Crystal, Symmetry, Theory, Remark, V/N [Å3/atom]
Cs2PdH6, Fm-3m, LAK, -, 20.4
Zr₂Hf₂CN, Cmmm, PET-OMat-S (machine-learned potential), -, 16.3
Ga₅Co₂La, Immm, PET-OMat-S (machine-learned potential), -, 17.3
vacancy-ordered double perovskite SnRb₂Br₆, Fm3̄m, GGA-PBEsol, -, 33.4
V6CrOs5, Immm, PET-OMat-S (machine-learned potential), -, 13.6
Cd₂RbCsAs₂, P4mm, GGA-PBEsol, -, 29.8
KNa2YBr3Cl3, P1, HSE, -, 31.5
Ge₂Te₃, R3̄m, DFT-LDA, -, 25.8
Sc2InAlN4, P4mm, GGA-PBEsol, -, 10.9
CuGa2AsTe2, F222, GGA-PBEsol, doubtful: it relaxed to a cell whose proportions differ from the given one's by over 8%, 25.5
Ge4SeTe3, P2/c, GGA-PBEsol, -, 24.7
ZnCdMgS₃, Imm2, PET-OMat-S (machine-learned potential), -, 23.1
Sc₄SbP₂S, Cmmm, r²SCAN, -, 20.1
CdAlAsSe, R3m, r²SCAN, -, 25.4
IrFeV₄Ta₂, Pm, r²SCAN+rVV10, -, 14.1
SnPb₄S₅, C2/m, r²SCAN, -, 26.2
AgLa₂Si₂, C2/m, r²SCAN, -, 24.5
Ru4Ni3, C2/m, PET-OMat-S (machine-learned potential), -, 12.6
YRh2Bi2, Pmmn, PET-MAD-S 1.6 (machine-learned potential), -, 22.5
ScHf2Zr4, R-3m, PET-OMAD-S (machine-learned potential), -, 22.3
Mn₂VTiS₈, P1̄, rVV10, doubtful, 18.3
Zn₃BeSe₄, I4̄2m, r²SCAN, -, 21.2
CoMn₂V₃, P4/mmm, SevenNet-0 (machine-learned potential), -, 12.0
Sn₄MoRe₃W₄, Amm2, SevenNet-l3i5 (machine-learned potential), -, 19.2